With PBEsol, we obtain for the (001) surface of NaCl-type scandium monosulfide (d_slab = 10.3 Å) a mean NN distance of 2.524 Å, a film thickness measured between the outermost atomic centers of 8.059 Å and a minimum interatomic distance of 2.460 Å.
Calculations on a sheet of WTiMoS6 (space group Cm) (1 layer) with PBE+D3(BJ) yield a mean NN distance of 2.396 Å, a thickness between the outermost atoms of 3.207 Å, a lattice constant a of 3.194 Å and a unit-cell parameter b of 16.69 Å.
With PBE, we obtain for the (100) surface of AgCuAs2S2 (space group Pmn21) (5.8 Å film) a mean NN distance of 2.271 Å, a film thickness measured between the outermost atomic centers of 4.345 Å and a minimum interatomic distance of 2.187 Å.
With PBEsol, we obtain for the (010) surface of ZrTiNbN3 (space group Imm2) (d_slab = 8.8 Å) a mean NN distance of 2.127 Å, a film thickness measured between the outermost atomic centers of 6.783 Å and a minimum interatomic distance of 2.071 Å.
With PBEsol, we obtain for the (10-10) surface of wurtzite HgTe (space group P63mc) (4.0 Å film) a mean NN distance of 2.752 Å, a film thickness measured between the outermost atomic centers of 2.084 Å and a minimum interatomic distance of 2.752 Å.
With LDA, we obtain for a film, in (10-10) orientation, of molybdenum phosphide (MoP) (~8 Å thick, outermost P replaced by C) a mean NN distance of 2.269 Å, a thickness between the outermost atoms of 6.160 Å and a nearest-neighbor distance between a substituted site and the rest of the film of 2.143 Å.
Calculations on the (10-10) surface of AuCuSn2 (space group P-3m1) (7.5 Å film) with PBE yield a mean NN distance of 2.680 Å, a film thickness measured between the outermost atomic centers of 5.691 Å and a minimum interatomic distance of 2.665 Å.
Calculations on a film, in (001) orientation, of MgMnGe (~13 Å thick, outermost Mg replaced by Cd) with PBEsol yield a mean NN distance of 2.562 Å, a thickness between the outermost atoms of 10.64 Å and a nearest-neighbor distance between a substituted site and the rest of the film of 2.754 Å.
Calculations on the (11-20) surface of MgLu (space group P-6m2) (d_slab = 8.2 Å) with PBEsol yield a mean NN distance of 3.217 Å, a film thickness measured between the outermost atomic centers of 6.594 Å and a minimum interatomic distance of 3.182 Å.
With LDA, we obtain for the (100) surface of Ge3Si2C (space group Imm2) (d_slab = 3.6 Å) a mean NN distance of 1.986 Å, a film thickness measured between the outermost atomic centers of 2.876 Å and a minimum interatomic distance of 1.798 Å.
With PBEsol, we obtain for the (100) surface of ordered In0.4Ga0.6As (space group C2) (d_slab = 4.6 Å) a mean NN distance of 2.582 Å, a film thickness measured between the outermost atomic centers of 3.556 Å and a minimum interatomic distance of 2.499 Å.
Calculations on a 2D form of TaSnS2Se2 (space group Pm) (1-layer) with PBE+D3(BJ) yield a mean NN distance of 2.533 Å, a thickness between the outermost atoms of 3.147 Å, a lattice constant a of 3.596 Å and a unit-cell parameter b of 6.611 Å.
With PBEsol, we obtain for the (10-10) surface of cinnabar cadmium telluride (space group P3_121) (d_slab = 13.1 Å) a mean NN distance of 2.750 Å, a film thickness measured between the outermost atomic centers of 12.43 Å and a minimum interatomic distance of 2.703 Å.
Calculations on the (11-20) surface of hexagonal close-packed yttrium (d_slab = 7.2 Å) with PBEsol yield a mean NN distance of 3.396 Å, a film thickness measured between the outermost atomic centers of 5.274 Å and a minimum interatomic distance of 3.358 Å.
Calculations on the (10-10) surface of 2H-GaCuO2 (space group P63/mmc) (7.9 Å film) with PBE yield a mean NN distance of 1.890 Å, a film thickness measured between the outermost atomic centers of 6.934 Å and a minimum interatomic distance of 1.855 Å.
With PBE, we obtain for the (11-20) surface of In2AlP3 (space group P3m1) (d_slab = 4.1 Å) a mean NN distance of 2.413 Å, a film thickness measured between the outermost atomic centers of 2.681 Å and a minimum interatomic distance of 2.310 Å.
Calculations on a 2D form of ordered SnS0.5Se0.5 (space group Pmc2_1) (layer count 3) with rev-vdW-DF2 yield a mean NN distance of 2.684 Å, a thickness between the outermost atoms of 14.36 Å and an average interlayer spacing of 5.721 Å.
Calculations on the (100) surface of Si2CN4 (space group Aea2) (d_slab = 13.8 Å) with PBE yield a mean NN distance of 1.490 Å, a film thickness measured between the outermost atomic centers of 12.29 Å and a minimum interatomic distance of 1.201 Å.
With rev-vdW-DF2, we obtain for a 2D form of SnBiSbTe4 (space group R3m) (1-layer) a mean NN distance of 3.092 Å, a thickness between the outermost atoms of 11.24 Å and a lattice constant a of 4.376 Å.
Calculations on a 2D form of Nb4SiTe4 (space group Pbam) (layer count 2) with PBE+D3(BJ) yield a mean NN distance of 2.677 Å, a thickness between the outermost atoms of 16.41 Å and an average interlayer spacing of 8.891 Å.
With PBE, we obtain for a (001) film of Fe (about 10 Å thick, with Mn for the outermost Fe) a mean NN distance of 2.460 Å, a thickness between the outermost atoms of 8.655 Å and a nearest-neighbor distance between a substituted site and the rest of the film of 2.509 Å.
With PBE, we obtain for the (100) surface of Ni2GaBi (space group Pmn2_1) (d_slab = 4.0 Å) a mean NN distance of 2.471 Å, a film thickness measured between the outermost atomic centers of 2.288 Å and a minimum interatomic distance of 2.388 Å.
Calculations on the (110) surface of MnCoCuAl (space group P4mm) (4.2 Å film) with PBE (remark: not the ground state) yield a mean NN distance of 2.455 Å, a film thickness measured between the outermost atomic centers of 2.420 Å and a minimum interatomic distance of 2.395 Å.
With r2SCAN, we obtain for the (10-10) surface of Ta2NbP3 (space group P-62m) (9.9 Å film) a mean NN distance of 2.491 Å, a film thickness measured between the outermost atomic centers of 8.640 Å and a minimum interatomic distance of 2.450 Å.